First-principles data

transition-state theory on r2SCAN+rVV10 gives MoO2Cl2 adsorbed on a full inhibitor layer of butanethiol (bound by BuSH + OH* → C4H9S* + H2O; 3.8 per nm²), less one molecule per cell, on hydroxylated m-HfO₂(1̄11) (2.3 terminal OH/nm², 2.3 bridging OH/nm²) (1.31 nm² slab cell, gas phase at 10 Pa) (remark: not checked against measurements; with estimated vibrations) a log10(equilibrium coverage) of the molecularly adsorbed species at 400 °C, as a fraction of sites and with reactions neglected of -0.1.
transition-state theory on rev-vdW-DF2//r2SCAN+rVV10 gives bis(cyclopentadienyl)dimethylhafnium adsorbed on a full inhibitor layer of acetic acid (bound by AcOH → C2H3O2* + ½ H2; 7.6 per nm²), less one molecule per cell, on Ru (0001), bare (1.57 nm² slab cell, gas phase at 10 Pa) (remark: not checked against measurements; with estimated vibrations) a log10(equilibrium coverage) of the molecularly adsorbed species at 250 °C, as a fraction of sites and with reactions neglected of -10.8.
transition-state theory on rev-vdW-DF2//r2SCAN+rVV10 predicts that Mo(CO)6 adsorbed on a full inhibitor layer of butanoic acid (bound by nPrCOOH → C4H7O2* + ½ H2; 5.6 per nm²), less one molecule per cell, on TiN(100) (clean surface) (1.78 nm² slab cell, gas phase at 10 Pa) (remark: not checked against measurements; with estimated vibrations) has a log10(equilibrium coverage) of the molecularly adsorbed species at 250 °C, as a fraction of sites and with reactions neglected of -10.3.
transition-state theory on rev-vdW-DF2//r2SCAN+rVV10 gives MoO2Cl2 adsorbed on a full inhibitor layer of butanal (bound by butanal → C4H7O* + ½ H2; 6.1 per nm²), less one molecule per cell, on Co (0001), bare (1.47 nm² slab cell, gas phase at 10 Pa) (remark: not checked against measurements; it binds more strongly between the inhibitors; the reference layer relaxed to a lower form; with estimated vibrations) a log10(equilibrium coverage) of the molecularly adsorbed species at 400 °C, as a fraction of sites and with reactions neglected of -10.5.